First-principles data

compound & symmetry & functional & result \\
\hline
AgMo$_{6}$S$_{8}$ Chevrel phase & - & r2SCAN meta-GGA & average Bader charge of Ag 0.52 e; average Bader charge of Mo 1.06 e; average Bader charge of S -0.86 e \\
orthorhombic Mg$_{11}$Ni$_{4}$Sn$_{9}$ & Cmmm & r2SCAN meta-GGA & average Bader charge of Mg 1.52 e; average Bader charge of Ni -1.50 e; average Bader charge of Sn -1.20 e \\
rhombohedral Rb$_{2}$TlInF$_{6}$ & R$\bar{3}$ & r2SCAN meta-GGA & average Bader charge of Rb 0.91 e; average Bader charge of Tl 0.89 e; average Bader charge of In 2.16 e; average Bader charge of F -0.81 e \\
tetragonal Zr$_{5}$Si$_{2}$Sb & I4/mcm & r2SCAN meta-GGA & average Bader charge of Zr 1.10 e; average Bader charge of Si -1.80 e; average Bader charge of Sb -1.88 e \\
Sc4Co3Ag & P4/mmm & r2SCAN meta-GGA & average Bader charge of Sc 1.44 e; average Bader charge of Co -1.52 e; average Bader charge of Ag -1.17 e \\
triclinic K$_{2}$UAs$_{2}$Se$_{6}$ & P$\bar{1}$ & r²SCAN+rVV10 & average Bader charge of K 0.81 e; average Bader charge of U 1.99 e; average Bader charge of As 0.66 e; average Bader charge of Se -0.82 e \\
hexagonal SrCu$_{2}$ & P6/mmm & r2SCAN meta-GGA & average Bader charge of Sr 1.34 e; average Bader charge of Cu -0.67 e \\
SrGaSi & P63/mmc & r2SCAN meta-GGA & average Bader charge of Sr 1.34 e; average Bader charge of Ga -0.47 e; average Bader charge of Si -0.87 e \\
monoclinic Li$_{3}$(N$_{2}$H$_{4}$)(BH$_{4}$)$_{3}$ & P2$_{1}$ & r2SCAN meta-GGA & average Bader charge of Li 0.90 e; average Bader charge of B 1.78 e; average Bader charge of N -0.82 e; average Bader charge of H -0.40 e \\
cubic Mo$_{3}$PdN & Pm$\bar{3}$m & r2SCAN meta-GGA & average Bader charge of Mo 0.84 e; average Bader charge of Pd -0.85 e; average Bader charge of N -1.66 e \\
hexagonal Mg$_{3}$IrCu$_{2}$In$_{3}$ & P$\bar{6}$2m & r2SCAN meta-GGA & average Bader charge of Mg 1.57 e; average Bader charge of Ir -2.50 e; average Bader charge of Cu -0.73 e; average Bader charge of In -0.25 e \\
triclinic C$_{27}$H$_{33}$N$_{3}$O$_{5}$ & P1 & r²SCAN+rVV10 & average Bader charge of C 0.27 e; average Bader charge of H 0.08 e; average Bader charge of O -1.22 e; average Bader charge of N -1.31 e \\
Y2ZnB2 & Cmmm & r2SCAN meta-GGA & average Bader charge of Y 1.58 e; average Bader charge of Zn -1.11 e; average Bader charge of B -1.02 e \\
monoclinic Sr$_{8}$PtCu$_{2}$ & C2/m & r²SCAN+rVV10 & average Bader charge of Sr 0.71 e; average Bader charge of Pt -2.43 e; average Bader charge of Cu -1.64 e \\
monoclinic AsTe & C2 & r²SCAN+rVV10 & average Bader charge of As 0.06 e; average Bader charge of Te -0.06 e \\
trigonal Sr$_{3}$RhTi$_{2}$O$_{9}$ & P$\bar{3}$m1 & r2SCAN meta-GGA & average Bader charge of Sr 1.64 e; average Bader charge of Rh 1.67 e; average Bader charge of Ti 2.31 e; average Bader charge of O -1.24 e \\
tetragonal Ca$_{2}$Pd$_{4}$InSi$_{3}$ & P$\bar{4}$m2 & r2SCAN meta-GGA & average Bader charge of Ca 1.44 e; average Bader charge of Pd -0.97 e; average Bader charge of In 0.41 e; average Bader charge of Si 0.20 e \\
monoclinic CoB$_{2}$S$_{4}$O$_{16}$ & P2$_{1}$/c & r²SCAN+U & average Bader charge of Co 1.58 e; average Bader charge of B 2.46 e; average Bader charge of S 4.10 e; average Bader charge of O -1.43 e \\
CaZnGa & P63/mmc & r2SCAN meta-GGA & average Bader charge of Ca 1.36 e; average Bader charge of Zn -0.54 e; average Bader charge of Ga -0.83 e \\
trigonal BaScCr$_{2}$O$_{8}$ & P$\bar{3}$m1 & r²SCAN+U & average Bader charge of Ba 1.69 e; average Bader charge of Sc 2.16 e; average Bader charge of Cr 2.17 e; average Bader charge of O -1.02 e \\
C22H36N4O8 & P-1 & r²SCAN+rVV10 & average Bader charge of C 0.46 e; average Bader charge of H 0.13 e; average Bader charge of O -1.21 e; average Bader charge of N -1.25 e \\
tetragonal Tl$_{2}$Ba$_{3}$SrCu$_{2}$HgO$_{10}$ & I4mm & r²SCAN+U & average Bader charge of Tl 1.40 e; average Bader charge of Ba 1.55 e; average Bader charge of Sr 1.61 e; average Bader charge of Cu 1.11 e; average Bader charge of Hg 0.68 e; average Bader charge of O -1.20 e \\
triclinic RuIrTe$_{6}$ & P$\bar{1}$ & r²SCAN+rVV10 & average Bader charge of Ru -0.11 e; average Bader charge of Ir -0.44 e; average Bader charge of Te 0.09 e \\
monoclinic Rb$_{2}$Tl$_{2}$PdO$_{6}$ & C2/m & r2SCAN meta-GGA & average Bader charge of Rb 0.86 e; average Bader charge of Tl 1.49 e; average Bader charge of Pd 1.49 e; average Bader charge of O -1.03 e \\